- C12H12N6O4 (space group P-1): r2SCAN+rVV10 shifted to the HSE06 gap onset of direct absorption at 1 per μm 4.06 eV, calculated onset above band gap 0.06 eV, onset of direct absorption at 10 per μm 4.40 eV, direct absorption at 589 nm 0.00 per μm, efficiency of an ideal solar cell 0.5 μm thick by direct absorption 0.0 %
- Pr(HPO3)(H2PO2)·2H2O (space group P2_12_12_1): r2SCAN+rVV10 shifted to the HSE06 gap (remark: 4f levels left out) onset of direct absorption at 1 per μm 7.43 eV, calculated onset above band gap 0.28 eV, onset of direct absorption at 10 per μm 7.81 eV, direct absorption at 589 nm 0.00 per μm, efficiency of an ideal solar cell 0.5 μm thick by direct absorption 0.0 %
- sodium scandium hafnium oxide (Na3Sc3HfO8) (space group R-3m): r2SCAN shifted to the HSE06 gap onset of direct absorption at 1 per μm 6.33 eV, calculated onset above band gap 0.56 eV, onset of direct absorption at 10 per μm 6.54 eV, direct absorption at 589 nm 0.00 per μm, efficiency of an ideal solar cell 0.5 μm thick by direct absorption 0.0 %
- K3NaCr2O8 (space group C2/c): r2SCAN shifted to the HSE06 gap onset of direct absorption at 1 per μm 4.57 eV, calculated onset above band gap 0.11 eV, onset of direct absorption at 10 per μm 4.62 eV, direct absorption at 589 nm 0.00 per μm, efficiency of an ideal solar cell 0.5 μm thick by direct absorption 0.0 %
- Cs2RbKV2O7 (space group C2/m): r2SCAN shifted to the HSE06 gap onset of direct absorption at 1 per μm 5.24 eV, calculated onset above band gap 0.16 eV, onset of direct absorption at 10 per μm 5.27 eV, direct absorption at 589 nm 0.00 per μm, efficiency of an ideal solar cell 0.5 μm thick by direct absorption 0.0 %
- MnHP2O7 (space group P21/c): r2SCAN+U shifted to the HSE06 gap onset of direct absorption at 1 per μm 3.79 eV, calculated onset above band gap 0.03 eV, onset of direct absorption at 10 per μm 4.25 eV, direct absorption at 589 nm 0.00 per μm, efficiency of an ideal solar cell 0.5 μm thick by direct absorption 0.3 %
- sodium lithium vanadium fluoride (Na2LiVF6) (space group P2_1/c): r2SCAN+U shifted to the HSE06 gap onset of direct absorption at 1 per μm 6.06 eV, calculated onset above band gap 2.42 eV, onset of direct absorption at 10 per μm 7.39 eV, direct absorption at 589 nm 0.00 per μm, efficiency of an ideal solar cell 0.5 μm thick by direct absorption 0.2 %
- Ti3GeO8 (space group C222): r2SCAN shifted to the HSE06 gap onset of direct absorption at 1 per μm 4.20 eV, calculated onset above band gap 0.24 eV, onset of direct absorption at 10 per μm 4.43 eV, direct absorption at 589 nm 0.00 per μm, efficiency of an ideal solar cell 0.5 μm thick by direct absorption 0.0 %
- potassium magnesium bromide (K2Mg3Br8) (space group C2/m): r2SCAN+rVV10 shifted to the HSE06 gap onset of direct absorption at 1 per μm 5.36 eV, calculated onset above band gap 0.09 eV, onset of direct absorption at 10 per μm 6.34 eV, direct absorption at 589 nm 0.00 per μm, efficiency of an ideal solar cell 0.5 μm thick by direct absorption 0.0 %
- radium strontium tin oxide (Ra3SrSn2O6) (space group P-3m1): r2SCAN shifted to the HSE06 gap onset of direct absorption at 1 per μm 2.97 eV, calculated onset above band gap 0.34 eV, onset of direct absorption at 10 per μm 3.06 eV, direct absorption at 589 nm 0.00 per μm, efficiency of an ideal solar cell 0.5 μm thick by direct absorption 4.3 %
- Eu3Gd(PO4)4 (space group Cm): r2SCAN shifted to the HSE06 gap onset of direct absorption at 1 per μm 3.28 eV, calculated onset above band gap 0.01 eV, onset of direct absorption at 10 per μm 3.32 eV, direct absorption at 589 nm 0.00 per μm, efficiency of an ideal solar cell 0.5 μm thick by direct absorption 2.4 %
- rubidium lithium niobium oxide (RbLi4NbO5) (space group P-1): r2SCAN shifted to the HSE06 gap onset of direct absorption at 1 per μm 5.64 eV, calculated onset above band gap 0.07 eV, onset of direct absorption at 10 per μm 5.94 eV, direct absorption at 589 nm 0.00 per μm, efficiency of an ideal solar cell 0.5 μm thick by direct absorption 0.0 %